Simulation summary

DFT-r2SCAN run on intermetallic Rh5IrZn6 (Cmmm), Mössbauer signal from 193Ir nuclei finished: isomer shift against Ir metal (Ir) = -1.01 mm/s
DFT-r2SCAN run on intermetallic Sc3NiIr (Pmmn), Mössbauer signal from 193Ir nuclei finished: isomer shift against Ir metal (Ir) = 2.21 mm/s
DFT-r2SCAN run on intermetallic Mg4Ir (I4/m), Mössbauer signal from 193Ir nuclei finished: isomer shift against Ir metal (Ir) = 0.17 mm/s
DFT-r2SCAN run on Ba3NiIr2O9 (P63/mmc), 193Ir Mössbauer spectrum finished: isomer shift against Ir metal (Ir) = -0.22 mm/s
DFT-r2SCAN run on Ti2IrPdCu2Ga2 (P-4m2), Mössbauer signal from 193Ir nuclei finished: isomer shift against Ir metal (Ir) = 1.06 mm/s
DFT-r2SCAN run on Cs2Rb3IrO6 (cesium rubidium iridium oxide) (C2/m), Mössbauer signal from 193Ir nuclei finished: isomer shift against Ir metal (Ir) = 1.34 mm/s
DFT-r2SCAN run on ScRuIr2B (P4/mmm), 193Ir Mössbauer spectrum finished: isomer shift against Ir metal (Ir) = 0.07 mm/s
DFT-r2SCAN run on intermetallic Y2CoIrGa (Imm2), Mössbauer signal from 193Ir nuclei finished: isomer shift against Ir metal (Ir) = 1.78 mm/s
DFT-r2SCAN run on intermetallic CaIrZn (C2/m), Mössbauer signal from 193Ir nuclei finished: isomer shift against Ir metal (Ir) = 1.73 mm/s
DFT-r2SCAN run on intermetallic Cr5Ir (Cmmm), Mössbauer signal from 193Ir nuclei finished: isomer shift against Ir metal (Ir) = 0.98 mm/s
r²SCAN+rVV10 run on IrSe2 (iridium selenide) (P-1), Mössbauer signal from 193Ir nuclei finished: isomer shift against Ir metal (Ir) = -0.39 mm/s
DFT-r2SCAN run on intermetallic Mg2RhIr (Fm-3m), Mössbauer signal from 193Ir nuclei finished: isomer shift against Ir metal (Ir) = -0.13 mm/s, quadrupole splitting (Ir) = 0.00 mm/s
DFT-r2SCAN run on La2Ir2Pt2P3 (lanthanum iridium platinum phosphide) (I-4m2), Mössbauer signal from 193Ir nuclei finished: isomer shift against Ir metal (Ir) = -0.66 mm/s
DFT-r2SCAN run on NaRaIrH6 (F-43m), 193Ir Mössbauer spectrum finished: isomer shift against Ir metal (Ir) = 0.36 mm/s, quadrupole splitting (Ir) = 0.00 mm/s
DFT-r2SCAN run on MoMnIrSi (F-43m), 193Ir Mössbauer spectrum finished: isomer shift against Ir metal (Ir) = -0.13 mm/s, quadrupole splitting (Ir) = 0.00 mm/s
DFT-r2SCAN run on intermetallic Y4CoIr (C2/c), Mössbauer signal from 193Ir nuclei finished: isomer shift against Ir metal (Ir) = 2.53 mm/s